Calculated properties

a mean-field microkinetic model on rev-vdW-DF2 (worse than guessing on published processes) predicts that thermal ALD of Ir on Ir(111) from Ir(cod)Cp, then O2, then H2 (doses: 10 Pa for 2 s then 100 Pa for 10 s then 100 Pa for 10 s, with 5 s purges, cod: 1,5-cyclooctadiene) (remark: this model missed its lab check; the model has no sink for the precursor's carbon, so any that stays limits growth; self-limited growth) has a net Ir loading per cycle at T = 300 °C of 0.51 atoms/nm².